Simulation summary

According to DFT (LDA), MoBa3Se6 (C2/m) has a density of states within about 0.2 eV of the Fermi energy of 0.408 states/eV per atom.
According to DFT (r2SCAN), MgGa2SiN4 (I-42m) (remark: doubtful: two programs disagree under PBEsol) has a lattice thermal conductivity parallel to c (300 K) of 79.68 W m-1 K-1.
According to hybrid DFT (HSE06), AlK2H5 (P4/mmm) has a formation energy of -0.27 eV atom⁻¹.
According to DFT (PBEsol), CsNaSn2Cl6 (R3) (remark: without LO-TO splitting) has a highest-frequency Γ mode without LO–TO splitting of 247 cm⁻¹.
According to hybrid DFT (HSE06), LaScNi2Ga2 (C2/m) has a theoretical Eg of 0.00 eV.
According to rVV10, montroydite (mercuric oxide) (Pnma) has a wavenumber of the lowest-lying optical phonon at the Brillouin zone centre (negative if imaginary) of 36.18 cm⁻¹.
According to SevenNet-0 (machine-learned potential), TaAlPb2O6 (Fm-3m) (pressurized to 6 GPa) has a wavenumber of the lowest-lying optical phonon at the Brillouin zone centre (negative if imaginary) of -37.89 cm⁻¹.
According to hybrid DFT (HSE06), MnRb2I5Br (I4mm) has a formation energy of -1.07 eV atom⁻¹.
According to DFT (r2SCAN), MoTa2CN2 (Ama2) has a density of states within about 0.4 eV of the Fermi energy of 0.197 states/eV per atom.
At the DFT (r2SCAN) level, Rb2InScS4 (P-3m1) shows a static relative permittivity of 12.5.
According to DFT (r2SCAN), aluminum thiophosphate (I-4) ((001) in-plane biaxial strain of +1.5%) (remark: doubtful: two programs disagree under PBEsol) has a mean phonon thermal conductivity κph at a temperature of 300 K of 8.930 W m-1 K-1, a κL perpendicular to c at 300 K of 8.537 W m-1 K-1, a lattice thermal conductivity parallel to c (300 K) of 9.718 W m-1 K-1 and an orientation-averaged phonon thermal conductivity at 300 K for isotopically pure material of 9.012 W m-1 K-1.
At the hybrid DFT (HSE06) level, NaLi2SbBr6 (R-3) (on the lattice of NaLi2AsBr6) shows a theoretical direct band gap of 3.868 eV.
According to PET-MAD-S 1.6 (machine-learned potential), Nb2CSi (Imm2) has a formation energy of -0.29 eV atom⁻¹.
At the LAK level, Be2Ca3BaN4 (Amm2) shows a mixing energy relative to Ba2BeN2 and Ca2BeN2 in the I4/mmm structure of 109.1 meV per atom.
According to BEEF-vdW, Cu3Pt2Sr (P6/mmm) has a bulk modulus B of 99 GPa.
At the DFT (PBEsol) level, Mo5Ta (Cmmm) ((001) in-plane biaxial strain of -1%) (remark: without LO-TO splitting) shows a highest-frequency Γ mode without LO–TO splitting of 276 cm⁻¹.